| compound | symmetry | system | method | result |
|---|---|---|---|---|
| Y2Mn2CoCuGe4 | C222 | - | MVS | electronic density of states near the Fermi level (within about 0.2 eV) 0.416 states/eV per atom; maximum spin magnetic moment on a single atom 3.687 Bohr magnetons |
| Ta2NbIn | No. 123 | - | WC | electronic density of states near the Fermi level (within about 0.2 eV) 0.563 states/eV per atom |
| SnSi3 | No. 63 | -3% biaxial strain in the (001) plane | AM05 | electronic density of states near the Fermi level (within about 0.2 eV) 0.111 states/eV per atom |
| HfV3P2 | No. 107 | -0.75% biaxial strain in the (110) plane | HISS | electronic density of states near the Fermi level (within about 0.2 eV) 0.403 states/eV per atom; E(ε) − E(0) 2.554 meV/atom; mean in-plane stress (negative in compression) -4.117 GPa |
| RuRhAl2 | No. 123 | - | HSE12s | electronic density of states near the Fermi level (within about 0.2 eV) 0.201 states/eV per atom; average Fermi velocity 10.85 10⁵ m/s |
| V2IrC | R3m | - | DFT (PBEsol) | electronic density of states near the Fermi level (within about 0.2 eV) 0.584 states/eV per atom; average Fermi velocity 3.074 10⁵ m/s; G_VRH 160.0 GPa; Hill Young's modulus E_H 406.6 GPa; elastic stiffness c11 514.5 GPa; elastic stiffness c12 180.8 GPa |
| MgTi3N | No. 221 | - | hybrid DFT (HSE06) | electronic density of states near the Fermi level (within about 0.2 eV) 0.464 states/eV per atom |
| MoAs2 | C2/m | at 20 GPa | DFT (LDA) | electronic density of states near the Fermi level (within about 0.2 eV) 0.290 states/eV per atom |